Computed values

Q: What does harmonic transition-state theory on r2SCAN+rVV10//rev-vdW-DF2 give for the reaction MoH2(EtCp)2* → MoH(EtCp)2* + H* on Mo(110) precovered with 9.1 CO per nm² (slab area 1.75 × 10⁻¹⁴ cm² per cell) (remark: the same calculation in rev-vdW-DF2 missed its lab check on clean surfaces' barriers; may be too fast, as any rise to the separated fragments isn't counted)?
A: The log10 γ (reaction probability per gas-phase collision with the surface, no blocking by the layer, 300 °C) is 0.0.

Task: estimate the harmonic transition-state theory on rev-vdW-DF2 result for the elementary step RhCl(PF3)2* + * → Rh(PF3)2* + Cl* on Rh(100) (remark: this method missed its lab check on barriers; it probably has a faster way to split).
Answer: log₁₀ of the surface reaction probability per collision from the gas phase at 300 °C 0.0

Q: What does harmonic transition-state theory on optB88-vdW//rev-vdW-DF2 give for the reaction Ru(C6H6)(chd)* → Ru(C6H6)* + chd* on Ru(10-15) precovered with 11.8 H per nm² (1.69 nm² cell, chd: 1,3-cyclohexadiene) (remark: the same calculation in rev-vdW-DF2 missed its lab check on clean surfaces' barriers; DFT didn't follow the whole path; may be too fast, as any rise to the separated fragments isn't counted)?
A: The log10 γ (reaction probability per gas-phase collision with the surface, no blocking by the layer, 300 °C) is 0.0.